Simulation summary

Pb3Sn2Se5, (010)-cut slab, about 9 Å thick ({100} on the underlying cubic axes) | HSE12+SOC | E_vac − E_CBM: 4.0 eV
1T-TiTe2 [P-3m1], Bi substituting for Te, 1 in 18 | r²SCAN+rVV10 (remark: doubtful: it includes the strain energy of another functional's geometry) | substitution energy: 1.3 eV
La6SbAs2Br6 [P-31m] | vdW-DF2 (remark: doubtful: it includes the strain energy of another functional's geometry) | energy relative to the composition-weighted average of La2SbBr2 and La2AsBr2 in their P-3m1 forms: 6.346 meV per atom
CdO [Fm-3m] | WC | density of states within about 0.4 eV of the Fermi energy: 0.303 states/eV per atom
VRh2Ga [P4/mmm], (110) surface, 7.9 Å film | PBEsol | surface energy γ: 2.3 J/m^2
NaCuF3 [Pnma], (001) surface, 10.7 Å film | HSE06 (remark: doubtful: the cells may differ in a second way, such as a distortion that only some of them made, so their differences needn't come from the stated change) | surface energy γ: 0.3 J/m^2
Ir2Si [Pnma], germanium incorporated on the silicon sublattice, 1 in 8 | r2SCAN | density of states within about 0.4 eV of the Fermi energy: 0.455 states/eV per atom
Na2ReI6 [P-31m] | LDA (remark: not the ground state) | magnetization M: 0.3 μB/atom
FeCo7Ni4 [Cm] | LDA | density of states within about 0.4 eV of the Fermi energy: 1.229 states/eV per atom | spin polarization ratio near the Fermi energy: -44.98 % | highest spin moment of any atom: 2.457 μB
Ti2Au [I4/mmm], (001) surface, 22.3 Å film | PBEsol | surface energy γ: 2.9 J/m^2
W3Mo3RuIr [R3] | r2SCAN | lattice constant a: 7.037 angstrom | length of lattice vector c: 8.606 angstrom
CsCl-type RuAl, rhodium incorporated on the ruthenium sublattice, 1 in 16 | r2SCAN | lattice constant a: 2.982 angstrom | average bond length at the dopant site (8 nearest neighbors): 2.590 angstrom | relative change in volume per atom: -0.049 %